Task: estimate the DFT-r2SCAN result for interstitial Cu in monoclinic HfO2 (P21/c, monoclinic) (total spin moment of 0 μB in the +1 charge state and 1 μB in the 0 charge state) (remark: one charge is never the lowest (negative U)).
Answer: mass-weighted displacement ΔQ between charge states +1 and 0 2.78 amu^½ Å and peak atomic displacement for the +1/0 charge-state pair 0.18 Å